Calculated properties

a short-circuited SrRuO3/BaTiO3/SrRuO3 (001) capacitor with a tetragonal P4mm film and SrO-terminated electrodes (17 cation planes thick, ending in TiO2, cubic perovskite SrRuO3 strained to fit the film, abrupt single-domain model, with Al in place of all the outermost cations at its top interface, polarized toward the top interface) was studied in LDA on r2SCAN+rVV10 geometries (remark: not checked against measurements; sensitive to spin), where its top-interface CBO shift from the stoichiometric-interface value equals 0.77 eV.

Within LDA on r2SCAN+rVV10 geometries, a shorted FeCAP made of (001)-oriented Pca21 Hf0.5Zr0.5O2 and W(110) electrodes (8 cation planes thick, ordered alloy, bcc W strained to fit the film, abrupt single-domain model, polarization counted from cubic fluorite, with 1/2 O added for each outermost cation at its top interface, polarized toward the top interface) (remark: not checked against measurements) is found to have a top-interface CBO shift from the stoichiometric-interface value of -0.43 eV.

a short-circuited Pt(001)/PbTiO3(001)/Pt(001) capacitor with a tetragonal P4mm film (17 cation planes thick, ending in PbO, fcc Pt strained to fit the film, abrupt single-domain model, with Ca in place of all the outermost cations at its top interface, polarized away from the top interface) was studied in r2SCAN+rVV10 (remark: not checked against measurements), where its top-interface CBO shift from the stoichiometric-interface value equals 0.28 eV.

a shorted FeCAP made of (001)-oriented Pca21 Hf0.5Zr0.5O2 and Mo(110) electrodes (8 cation planes thick, ordered alloy, bcc Mo strained to fit the film, abrupt single-domain model, polarization counted from cubic fluorite, with La in place of all the outermost cations and 1/2 O removed for each outermost cation at its top interface, polarized away from the top interface) was studied in LDA on r2SCAN+rVV10 geometries (remark: not checked against measurements), where its top-interface CBO shift from the stoichiometric-interface value equals 0.58 eV.

a wurtzite Al0.67Sc0.33N(0001) capacitor with short-circuited Pt(111) electrodes (8 cation planes thick, ordered alloy with zigzag chains of the rarer cation, fcc Pt strained to fit the film, abrupt single-domain model, with 1/3 N removed and 1/3 O added for each outermost cation at its top interface, polarized toward the top interface) was studied in LDA on r2SCAN+rVV10 geometries (remark: not checked against measurements), where its top-interface CBO shift from the stoichiometric-interface value equals -0.69 eV.

an orthorhombic (Pca2_1) Hf0.5Zr0.5O2(001) ferroelectric capacitor with Ti-terminated TiN(111) electrodes at zero bias (8 cation planes thick, ordered alloy, rock-salt TiN strained to fit the film, abrupt single-domain model, polarization counted from cubic fluorite, with 1/2 F added for each outermost cation at its top interface, polarized away from the top interface) was studied in TASK on r2SCAN+rVV10 geometries (remark: not checked against measurements; the reference film became distorted at an interface), where its top-interface CBO shift from the stoichiometric-interface value equals -0.35 eV.

FE Hf0.5Zr0.5O2(001) (Pca2_1) between Si-terminated CoSi2(001) plates with no voltage across them (8 cation planes thick, ordered alloy, fluorite-type CoSi2 strained to fit the film, abrupt single-domain model, polarization counted from cubic fluorite, with 1 O removed for each outermost cation at its top interface, polarized toward the top interface) was studied in RPBE on r2SCAN+rVV10 geometries (remark: not checked against measurements; the electrode is strained by up to 5.1%), where its top-interface CBO shift from the stoichiometric-interface value equals -0.94 eV.

Within RPBE on r2SCAN+rVV10 geometries, a shorted capacitor of wurtzite Al0.67Sc0.33N (0001) between Ti-ended TiN(111) electrodes (8 cation planes thick, ordered alloy with zigzag chains of the rarer cation, rock-salt TiN strained to fit the film, abrupt single-domain model, with 2/3 N added for each outermost cation at its top interface, polarized away from the top interface) (remark: not checked against measurements; the electrode is strained by up to 5.6%; an electrode reconstructed) is found to have a top-interface CBO shift from the stoichiometric-interface value of 1.07 eV.

a wurtzite Al0.67Sc0.33N(0001) capacitor with short-circuited Al(111) electrodes (8 cation planes thick, ordered alloy with zigzag chains of the rarer cation, fcc Al strained to fit the film, abrupt single-domain model, with 1 N added for each outermost cation at its top interface, polarized toward the top interface) was studied in LDA on r2SCAN+rVV10 geometries (remark: not checked against measurements; an electrode reconstructed; a band edge is near the Fermi level in r2SCAN+rVV10, so carriers may spill into the film; an electrode reconstructed in the reference capacitor), where its top-interface CBO shift from the stoichiometric-interface value equals -0.96 eV.

Within PBEsol on r2SCAN+rVV10 geometries, a shorted capacitor of polar (Pca21) Hf0.5Zr0.5O2 (111) between Ru(0001) electrodes (6 cation planes thick, ordered alloy, hcp Ru strained to fit the film, abrupt single-domain model, polarization counted from cubic fluorite, with 1/2 N added for each outermost cation at its top interface, polarized away from the top interface) (remark: not checked against measurements) is found to have a top-interface CBO shift from the stoichiometric-interface value of 0.27 eV.

Within PBEsol on r2SCAN+rVV10 geometries, a wurtzite Al0.67Sc0.33N(0001) capacitor with short-circuited Mo(110) electrodes (8 cation planes thick, ordered alloy with zigzag chains of the rarer cation, bcc Mo strained to fit the film, abrupt single-domain model, with 1 N added for each outermost cation at its top interface, polarized toward the top interface) (remark: not checked against measurements) is found to have a top-interface CBO shift from the stoichiometric-interface value of 0.59 eV.

Within RPBE on r2SCAN+rVV10 geometries, a short-circuited SrRuO3/PbTiO3/SrRuO3 (001) capacitor with a tetragonal P4mm film and RuO2-terminated electrodes (17 cation planes thick, ending in PbO, cubic perovskite SrRuO3 strained to fit the film, abrupt single-domain model, with Ba in place of all the outermost cations at its top interface, polarized away from the top interface) (remark: not checked against measurements; sensitive to spin; a band edge is near the Fermi level in r2SCAN+rVV10, so carriers may spill into the film; a band edge is near the Fermi level in r2SCAN+rVV10, so carriers may spill into the film in the reference capacitor) is found to have a top-interface CBO shift from the stoichiometric-interface value of 0.21 eV.